tetragonal ordered Mg0.2Hg0.4Cd0.4Te in I-4m2 was studied in HSE, where its calculated electronic band gap equals 1.16 eV.
Within r²SCAN, the (100) surface of LiNb2O5 in Cmcm is found to have a surface energy of 0.84 J m-2.
Within r2SCAN+rVV10, trigonal Mg2O(OH)2 in P-3m1 is found to have a volume per atom of 8.4 A^3/atom.
trigonal Li2CdO2 in P-3m1 was studied in AFQMC on cohesion (against r2SCAN), where its AFQMC correction to E_coh equals 0.04 eV/atom.